DFT results

HSE06 gives an O vacancy near the polar 4H-SiC/SiO$_{2}$ interfaces (model 3) (3.2 Å into a-SiO$_{2}$ from interface 1, SiO$_{2}$/4H-SiC(0001) (Si face), 2 Si neighbors) (remark: one site in one model) a net spin moment (charge state 0) of 0.00 μB and a shortest distance across the vacancy, Si-Si (charge state 0) of 2.49 Å.